## Lu3InC6N12 in R3
PET-MAD-S 1.6 (machine-learned potential) results
polycrystalline transverse sound velocity: 2.421 km s⁻¹
θD^el: 328.5 K